{"compound": "tetragonal yttrium oxychloride", "space_group": "P4/nmm", "system": "under biaxial strain of +3% in the (001) plane", "method": "DFT (LDA)", "orientationally averaged electronic relative permittivity ε_r,∞": 4.435, "zero-frequency electronic refractive index (directional average)": 2.106, "birefringence n_∥ − n_⊥ relative to the optic axis": -0.064}
{"compound": "B₄P₂AsSb", "space_group": "Cm", "method": "GFN1-xTB (tight binding)", "arithmetic mean of the Voigt and Reuss shear moduli [GPa]": 116.4, "polycrystalline Young's modulus (Hill) [GPa]": 277.2, "ν (Hill average)": 0.190, "empirically estimated Vickers hardness [GPa]": 17.58, "polycrystalline longitudinal elastic wave velocity v_l [km s⁻¹]": 8.044, "polycrystalline transverse sound velocity [km s⁻¹]": 4.974}
{"compound": "V₂MgCaO₆", "space_group": "Cmcm", "method": "DFT (r2SCAN)", "maximum spin magnetic moment on a single atom [μB]": 0.940}
{"compound": "Sn₂ZrBa₃O₉", "space_group": "Pmmm", "system": "in the Pb₃ZrSn₂O₉ lattice", "method": "DFT-PBEsol", "m_e* [m₀]": 0.27}